Simulation summary

## CuK<sub>4</sub>CsO<sub>2</sub>Se in No. 123, +1.5% axial strain in the [001] direction
MACE-MPA-0 (machine-learned potential) results
strain energy: 0.987 meV/atom
uniaxial stress (tension positive): 0.684 GPa

## 4H hexagonal elemental silver, -2.4% axial strain in the [11-20] direction
r²SCAN results
remark: doubtful
strain energy: 3.544 meV/atom